First-principles data

formula, symmetry, experiment, theory, result
ZnIrF6, "R-3, No. 148", -, r²SCAN, first-order pressure coefficient of the electronic gap -13.6 meV/GPa; theoretical dE_g/d ln V 0.49 eV; theoretical slope of the minimum direct gap vs. ln(V/V_0) 0.72 eV; fractional change in magnetic moment per fractional change in volume 0.04; bulk modulus 36.1 GPa
CaLa2Se4, "Fd-3m, No. 227", -, r2SCAN+rVV10, first-order pressure coefficient of the electronic gap -31.8 meV/GPa; theoretical dE_g/d ln V 1.49 eV; theoretical slope of the minimum direct gap vs. ln(V/V_0) 1.18 eV; bulk modulus 46.9 GPa
Ba3MnNb2O9, "P-3m1, No. 164", -, r2SCAN+U, first-order pressure coefficient of the electronic gap -59.2 meV/GPa; theoretical dE_g/d ln V 8.43 eV; theoretical slope of the minimum direct gap vs. ln(V/V_0) 8.46 eV; fractional change in magnetic moment per fractional change in volume 0.08; bulk modulus 142 GPa
ZnGaAlTe2Se2, "P1, No. 1", -, r2SCAN+rVV10, first-order pressure coefficient of the electronic gap -60.2 meV/GPa; theoretical dE_g/d ln V 2.46 eV; bulk modulus 40.8 GPa
half-Heusler ZrRhSb, -, -, r²SCAN, first-order pressure coefficient of the electronic gap 9.9 meV/GPa; theoretical dE_g/d ln V -1.47 eV; theoretical slope of the minimum direct gap vs. ln(V/V_0) -3.21 eV; bulk modulus 149 GPa
Ba2AgAs, "Fm-3m, No. 225", -, r2SCAN+rVV10, first-order pressure coefficient of the electronic gap -10.4 meV/GPa; theoretical dE_g/d ln V 0.39 eV; theoretical slope of the minimum direct gap vs. ln(V/V_0) 0.85 eV; bulk modulus 37.0 GPa
FeSeCl7, P1, -, r2SCAN+U+rVV10, first-order pressure coefficient of the electronic gap -70.0 meV/GPa; theoretical dE_g/d ln V 0.89 eV; theoretical slope of the minimum direct gap vs. ln(V/V_0) 0.82 eV; fractional change in magnetic moment per fractional change in volume 0.03; bulk modulus 12.7 GPa
RhIr(BO3)2, R-3, -, r²SCAN, first-order pressure coefficient of the electronic gap 20.3 meV/GPa; theoretical dE_g/d ln V -4.54 eV; theoretical slope of the minimum direct gap vs. ln(V/V_0) -4.64 eV; bulk modulus 223 GPa
MgCr2O4, "Fd-3m, No. 227", bulk modulus 189 GPa (spinel), r2SCAN+U, first-order pressure coefficient of the electronic gap 6.9 meV/GPa; theoretical dE_g/d ln V -1.29 eV; theoretical slope of the minimum direct gap vs. ln(V/V_0) -1.29 eV; fractional change in magnetic moment per fractional change in volume 0.20; bulk modulus 187 GPa
Pb2CdO2Cl2, "C2/m, No. 12", -, r2SCAN+rVV10, first-order pressure coefficient of the electronic gap -82.0 meV/GPa; theoretical dE_g/d ln V 2.68 eV; theoretical slope of the minimum direct gap vs. ln(V/V_0) 3.15 eV; bulk modulus 32.7 GPa
Sr3As4, "Fdd2, No. 43", -, r2SCAN+rVV10, first-order pressure coefficient of the electronic gap -26.1 meV/GPa; theoretical dE_g/d ln V 1.13 eV; theoretical slope of the minimum direct gap vs. ln(V/V_0) 0.77 eV; bulk modulus 43.2 GPa
Ba2HfSe4, "I4/mmm, No. 139", -, r2SCAN+rVV10, first-order pressure coefficient of the electronic gap -27.6 meV/GPa; theoretical dE_g/d ln V 1.51 eV; theoretical slope of the minimum direct gap vs. ln(V/V_0) 2.57 eV; bulk modulus 54.5 GPa